Simulation summary

Q: What does PBEsol give for ZrAuGa (space group F-43m, No. 216) (remark: doubtful)?
A: The static ε_r is 25.1.

Q: What does r2SCAN give for BaSrAu4O4 (space group I-4m2, No. 119) (remark: doubtful: the cell and its end members may not have kept one structure)?
A: The excess enthalpy over a mechanical mixture of I41/amd BaAu2O2 and I41/amd SrAu2O2 is 4.899 meV per atom.

Task: estimate the HSE06 result for MgSc2Pd3 (space group P4/mmm, No. 123) (uniaxial [110] strain of +1.2%).
Answer: volume 17.5 A^3/atom

Q: What does BEEF-vdW give for Zn3TiRh4 (space group P4/mmm, No. 123) (in the unit cell of Al3TiRh4)?
A: The density of states within about 0.2 eV of the Fermi energy is 0.387 states/eV per atom.

Q: What does r2SCAN give for VW3 (space group Fm-3m, No. 225)?
A: The volume is 15.2 A^3/atom.

Task: estimate the MS2 result for AlBP2 (space group P-4m2, No. 115) ((001)-plane biaxial strain: +0.5%).
Answer: strain-induced change in total energy 0.520 meV per atom and mean in-plane stress σ_∥ (positive = tensile) 1.112 GPa

Task: estimate the PBEsol result for ScHfZr3 (space group Cm, No. 8).
Answer: density of states within about 0.2 eV of the Fermi energy 1.418 states/eV per atom

Q: What does SevenNet-l3i5 (machine-learned potential) give for WGe2 (tungsten digermanide) (space group I4/mmm, No. 139) ((001)-plane biaxial strain: -1%)?
A: The volume is 15.2 A^3/atom.